Calculated properties

LaPbSiZn3 (space group No. 194) by PBE (remark: doubtful: it includes the strain energy of another functional's geometry) → mixing energy relative to LaZn3Si2 and LaZn3Pb2 in the P6/mmm structure 70.83 meV per atom